[r²SCAN] Al7 Cu24 Ti1 in No. 225: D_calc = 7.52 g/cm3, formation energy with respect to competing phases = 47 meV/atom, cohesive energy E_c = 4.00 eV/atom, N(E_F) = 0.38 per eV per atom
[r²SCAN] Mg2 Nd1 P2 in No. 164: D_calc = 3.92 g/cm3, formation energy with respect to competing phases = 13 meV/atom, N(E_F) = 0.27 per eV per atom
[r2SCAN+rVV10] CsRbCd2BrCl5 in Pmc21: D_calc = 4.06 g/cm3, formation energy with respect to competing phases = 16 meV/atom, cohesive energy E_c = 2.98 eV/atom
[r²SCAN] Al3 Ca1 in No. 63: D_calc = 2.40 g/cm3, formation energy with respect to competing phases = 75 meV/atom, cohesive energy E_c = 3.41 eV/atom, N(E_F) = 0.48 per eV per atom